Calculated properties

Formula	Symmetry	System	Functional	Remark	Result
Ge1 O6 Si2	C222, No. 21	+3% (001) biaxial strain, out-of-plane dimension fixed	MACE-MPA-0+D3(BJ) (machine-learned potential)	-	energy relative to the unstrained cell 19.97 meV/atom; mean in-plane stress, positive in tension 6.955 GPa
costibite CoSbS	Pmn21	-1% biaxial strain in the (100) plane	DFT-PBEsol	-	energy relative to the unstrained cell 2.820 meV/atom; mean in-plane stress, positive in tension -2.730 GPa
Ge5 Sn3	Pm, No. 6	+3% [100]/[010] shear strain	GFN1-xTB (tight binding)	-	energy relative to the unstrained cell 1.737 meV/atom; shear stress 0.725 GPa
Ge2 Sc2 Te5	P-3m1, No. 164	+2% (0001) biaxial strain	rev-vdW-DF2	-	energy relative to the unstrained cell 5.887 meV/atom; mean in-plane stress, positive in tension 1.596 GPa
Ge1 Si1	Pmma, No. 51	-3% (100) biaxial strain, out-of-plane dimension fixed	PET-OMAD-S (machine-learned potential)	-	energy relative to the unstrained cell 23.88 meV/atom; mean in-plane stress, positive in tension -6.343 GPa
Al8 C3 Si3	Cm, No. 8	+3% (001) biaxial strain, out-of-plane dimension fixed	DFT-PBEsol	doubtful	energy relative to the unstrained cell 16.62 meV/atom
Al1 Nb1 O6 Pb2	P4/mmm, No. 123	ε_[110] = +1%, uniaxial	PET-MAD-S 1.6 (machine-learned potential)	-	energy relative to the unstrained cell 0.966 meV/atom; uniaxial stress, positive in tension 2.540 GPa
hexagonal close-packed Li	-	ε_[11-20] = -2%, uniaxial	MEAM (force field)	-	energy relative to the unstrained cell 0.402 meV/atom; uniaxial stress, positive in tension -0.317 GPa
Nb1 P2 Ta1	Imm2, No. 44	ε_[100] = -0.5%, uniaxial	MACE-MPA-0 (machine-learned potential)	-	energy relative to the unstrained cell 0.363 meV/atom; uniaxial stress, positive in tension -1.511 GPa
O7 Sc2 Ti2	C2/m, No. 12	ε = +1.5% along [100], all other strain components zero	MACE-MPA-0 (machine-learned potential)	-	energy relative to the unstrained cell 2.386 meV/atom; uniaxial stress, positive in tension 3.704 GPa
cubic perovskite BaTiO3	-	ε_[001] = +2%, uniaxial	DFT (LDA)	-	energy relative to the unstrained cell 3.912 meV/atom; uniaxial stress, positive in tension 5.180 GPa
Cd1 S8 Zn7	P3m1, No. 156	+5.4% [0001]/[1-100] shear strain	DFT-r2SCAN	-	energy relative to the unstrained cell 4.827 meV/atom; shear stress 1.402 GPa